HSE06-D3(BJ)//r2SCAN+rVV10 run on non-crystalline SiO₂ with 4.1 surface OH groups per square nanometer, reaction Ru(tmm)(CO)3 → Ru(tmm)(CO)2* + CO (Ru(tmm)(CO)3 = tricarbonyl(trimethylenemethane)ruthenium) at a full inhibitor layer of CF3COOH (bound by CF3COOH + OH* → C2O2F3* + H2O; 3.4 per nm²), less one molecule per cell,, supercell area of 1.45 nm² (remark: not checked against measurements; one patch of a glass that a learned potential made; the slab has a lower form) finished: energy of the adsorbed products relative to the separated reactants = 1.11 eV, reaction energy including product desorption, relative to the separated reactants = 1.28 eV